Calculated properties

* Cu3AsS4 in I-42m: PBEsol formation energy -0.24 eV per atom; vs lab value: Cu3AsS4 (enargite, Pmn21): formation enthalpy = -179 kJ/mol (298.15 K)
* gamma-Cu3Sn, at a pressure of 8 GPa: TM density of states within about 0.2 eV of the Fermi level 0.199 states/eV per atom, mean Fermi velocity 12.73 10⁵ m/s
* Ta2Sn intermetallic in I4/mmm, no. 139: HSE06 volume 18.9 Å³ per atom
* Ca3PtCu intermetallic in P21/m, no. 11: PET-OMAD-S (machine-learned potential) bulk modulus 41 GPa
* C7H3AtN4 in P21, at 1.5 GPa: HSE06+D3(BJ) theoretical smallest direct gap 3.059 eV, hole mass (harmonic mean over directions) 1.008 m_e
* Mo2ZrS4Te2 in P-3m1: rev-vdW-DF2 formation energy -0.83 eV per atom
* TiPt2Se3Te3 in P3m1, no. 156: r2SCAN+rVV10 density of states within about 0.2 eV of the Fermi level 0.358 states/eV per atom
* Ag2InGaSeTe3 in P1, no. 1, 67% unlike-species pairs, P1 ordering: r2SCAN-L theoretical band gap 0.52 eV
* SbNO in Cc: r2SCAN electron effective mass 0.47 electron masses
* Ni4GeSi3 in P4mm: OFR2 theoretical band gap 0.00 eV
* CrB-type NbB in Cmcm, +2% biaxial strain in the (010) plane: r2SCAN longest distance from Nb to its first shell of neighbours 2.561 Å, strain normal to the (010) plane -0.860 %
* americium triiodide (AmI3) in P63/m, no. 176: PBEsol (remark: doubtful) density of states within about 0.2 eV of the Fermi level 1.502 states/eV per atom, spin polarisation near the Fermi level 99.46 %
* Cs5KAs2 in P-6m2: SevenNet-0 (machine-learned potential) (remark: without LO-TO splitting) highest zone-center phonon 78 cm⁻¹
* infinite-layer SrCuO2 in P4/mmm, -0.75% uniaxial strain along [001]: optB88-vdW theoretical band gap 0.00 eV; vs lab value: unstrained SrCuO2 (phase not stated): optical gap = 1.8 eV (charge-transfer gap)
* VAu5Ag2 intermetallic in I4/mmm, no. 139: LDA (remark: doubtful) magnetocrystalline anisotropy (positive for an easy axis) 0.243 meV/atom, magnetocrystalline anisotropy per volume (positive for an easy axis) 2.424 MJ/m³
* Pd2AuAgSn4 intermetallic in P-3m1, no. 164, uniaxial [0001] strain of +1%: HSE12 volume 21.4 Å³ per atom
* barium lead hafnium oxide BaPbHf2O6 in Pmm2, no. 25: HSE06@PBE theoretical smallest direct gap 4.972 eV
* strontium platinum germanide Sr2PtGe in R3m, no. 160: LDA elastic constant C33 31.24 GPa, elastic constant C44 3.51 GPa, Poisson's ratio (Hill average) 0.363
* sodium tin telluride Na2SnTe3 in Cmc21, no. 36: PET-MAD-S 1.6 (machine-learned potential) formation energy -0.67 eV per atom
* InAl2Ga2Sb3As2 in Cm, no. 8: r2SCAN volume 27.5 Å³ per atom
* magnesium mercury selenide Mg5Hg2Se7 in R3m, no. 160, with the lattice vectors of Cd5Hg2Se7: r2SCAN theoretical smallest direct gap 0.836 eV
* tin tantalum vanadium sulfide SnTaVS6 in P-31m, no. 162: HSE06+D3(BJ) (remark: not the ground state) magnetic moment 0.15 μB per atom
* La3YAl2O9 in P3m1: HSE06 electron effective mass 0.58 electron masses
* barium cobalt zinc nitride Ba2CoZnN2 in Pmmm, no. 47: HSE06 volume 20.2 Å³ per atom